Formula & Symmetry & System & Theory & Remark & Result & expt. \\
\hline
BeAg2SnS4 & I-42m & - & PBEsol & - & shear modulus (Hill average) 22.44 GPa; Young's modulus (Hill average) 60.84 GPa; elastic constant C11 82.68 GPa; elastic constant C12 60.61 GPa; elastic constant C13 61.10 GPa & - \\
CsRbK$_2$Au$_2$Sb$_2$ & Pm, no. 6 & ε$_{biax}$ = -1.5% in the (001) plane & r²SCAN & without LO-TO splitting & highest zone-center phonon frequency 176 cm⁻¹ & - \\
Mn$_2$GeSe$_4$ & Cmmm, no. 65 & - & HISS & not the ground state; doubtful & theoretical smallest direct gap 1.197 eV & - \\
ZrRuTe & F$\bar{4}$3m, no. 216 & - & PET-OMat-S (machine-learned potential) & without LO-TO splitting & highest zone-center phonon frequency 204 cm⁻¹ & - \\
La$_6$BiSe$_{12}$ & R$\bar{3}$, no. 148 & - & r²SCAN & without LO-TO splitting & highest zone-center phonon frequency 187 cm⁻¹ & - \\
ordered K0.25Rb0.75SrBi & No. 107 & (001) in-plane biaxial strain of +1.2% & SevenNet-0+D3(BJ) (machine-learned potential) & doubtful: it relaxed to a cell whose proportions differ from the given one's by over 8% & energy relative to the unstrained cell 1.117 meV/atom; mean in-plane stress, positive in tension 0.327 GPa & - \\
FeTaF$_6$ & Fm$\bar{3}$m, no. 225 & ε_[001] = -2%, uniaxial & r²SCAN & doubtful: the run may have ended in a false, metastable or unconverged electronic or spin state & lowest optical phonon at the zone centre (negative if imaginary) -903.4 cm⁻¹ & - \\
ZnCdHg$_2$S$_4$ & I$\bar{4}$, no. 82 & - & optB88-vdW & - & bulk modulus 57 GPa & - \\
LaPd$_2$Au$_4$ & I4/mmm, no. 139 & - & r²SCAN+SOC & - & formation energy -0.57 eV per atom & - \\
CoAuIn & Imma, no. 74 & - & PET-OMat-S (machine-learned potential) & without LO-TO splitting & highest zone-center phonon frequency 245 cm⁻¹ & - \\
AlPd$_2$Ga & Cmcm, no. 63 & - & PET-OMat-S (machine-learned potential) & - & shear modulus (Hill average) 36.92 GPa; Young's modulus (Hill average) 101.7 GPa; Poisson's ratio (Hill average) 0.377; longitudinal speed of sound in a polycrystal 4.639 km/s; transverse speed of sound in a polycrystal 2.063 km/s; elastic Debye temperature 282.2 K & - \\
Ti$_3$Ir$_2$NiAl$_3$ & P$\bar{6}$2m, no. 189 & ε$_{biax}$ = +3% in the (0001) plane & r²SCAN+rVV10 & - & theoretical band gap 0.00 eV & - \\
CaGa$_2$SiP$_3$N & Cm, no. 8 & - & r²SCAN+D4 & doubtful & mean electronic relative permittivity 9.526; long-wavelength refractive index (mean over directions) 3.086 & - \\
stannite-type Cu$_2$ZnSiTe$_4$ & - & - & GLLB-SC & - & theoretical band gap 0.91 eV & band gap 1.47 eV (tetragonal) \\
BeCd$_2$S$_2$Se & Imm2, no. 44 & - & HSE06 & - & theoretical smallest direct gap 2.291 eV & - \\
CaPd$_2$ & Imma, no. 74 & - & HSE06 & without LO-TO splitting & highest zone-center phonon frequency 215 cm⁻¹ & - \\